With rev-vdW-DF2, we obtain for the BaSr4 (0001) surface [R-3m, no. 166] (17.2 Å thick film) an E_vac − E_F of 2.49 eV.
Calculations on the V2MnFe (110) surface [P4/mmm, no. 123] (6.0 Å thick film) with DFT-PBEsol (remark: doubtful) yield an E_vac − E_F of 4.84 eV.
With DFT-PBE, we obtain for the (010) surface of YAlGe [Cmcm] (5.2 Å film) an E_vac − E_F of 2.90 eV.
Calculations on the (010) surface of Ti2CoCu [P21/m] (4.5 Å film) with DFT-PBEsol yield an E_vac − E_F of 3.20 eV.
With DFT-PBEsol, we obtain for the pyrite-type PtBi2 (001) surface [Pa-3, no. 205] (6.7 Å thick film) an E_vac − E_F of 4.23 eV.
Calculations on the (0001) surface of Li3Al2 [R-3m] (9.4 Å film) with DFT-r2SCAN yield an E_vac − E_F of 4.24 eV.
With DFT-PBE, we obtain for the (11-20) surface of Au2AgPd [P-6m2] (7.2 Å film) an E_vac − E_F of 4.76 eV.
With DFT-r2SCAN, we obtain for the TaO2 (110) surface [I4_1/amd, no. 141] (5.7 Å thick film) an E_vac − E_F of 3.67 eV.